formula & system & functional & result \\
\hline
gaseous YOCl & name: chlorooxoyttrium & ωB97X-D3(BJ) & Hirshfeld partial charge on yttrium 0.98 e; Hirshfeld partial charge on oxygen -0.61 e; Hirshfeld partial charge on chlorine -0.37 e \\
gaseous YCl3(NCMe)⁺ & doublet, cation of: (acetonitrile)trichloroyttrium & ωB97X-D3(BJ) & Hirshfeld partial charge on yttrium 0.89 e; lowest net atomic charge on Cl from Hirshfeld population analysis -0.22 e; most positive chlorine Hirshfeld atomic charge -0.01 e; Hirshfeld charge on the acetonitrile ligand 0.36 e; Hirshfeld atomic spin population of yttrium 0.01; lowest Hirshfeld spin population among the chlorine atoms 0.00 \\
gaseous YCl3(OMe2)⁻ & doublet, anion of: trichloro(dimethyl ether)yttrium & ωB97X-D3(BJ) & Hirshfeld partial charge on yttrium 0.17 e; lowest net atomic charge on Cl from Hirshfeld population analysis -0.41 e; most positive chlorine Hirshfeld atomic charge -0.39 e; Hirshfeld charge on the dimethyl ether ligand 0.02 e; Hirshfeld atomic spin population of yttrium 0.83; lowest Hirshfeld spin population among the chlorine atoms 0.01 \\
gaseous YH2(NH2)⁺ & doublet, rearranged, cation of: amidodihydridoyttrium & ωB97X-D3(BJ) & Hirshfeld partial charge on yttrium 0.88 e; Hirshfeld atomic spin population of yttrium 0.96 \\
gaseous YH(OMe)2⁺ & doublet, rearranged, cation of: hydridodimethoxoyttrium & ωB97X-D3(BJ) & Hirshfeld partial charge on yttrium 0.86 e; Hirshfeld atomic spin population of yttrium 0.96 \\
gaseous YEtCl2⁻ & doublet, rearranged, anion of: dichloro(ethyl)yttrium & ωB97X-D3(BJ) & Hirshfeld partial charge on yttrium 0.19 e; per-atom Cl Hirshfeld charge -0.39 e; Hirshfeld atomic spin population of yttrium 0.93; Hirshfeld atomic spin population of each Cl 0.02 \\
gaseous YBr2 & name: yttrium dibromide & ωB97X-D3(BJ) & Hirshfeld partial charge on yttrium 0.55 e; per-atom Br Hirshfeld charge -0.28 e; Hirshfeld atomic spin population of yttrium 0.95; Hirshfeld atomic spin population of each Br 0.03 \\